Computed values

With RPBE-D3(0) on r2SCAN+rVV10 geometries, we obtain for a lone Si atom on free-standing monolayer h-BN with a four-atom defect hole consisting of one N site and its three neighbouring sites (atom at the site where it lands) (remark: bonds of the sheet break open) a largest antiparallel atomic moment, magnitude in the PAW sphere of 0.52 Bohr magnetons and a maximum atomic magnetic moment, absolute value integrated over the PAW sphere of 0.53 Bohr magnetons.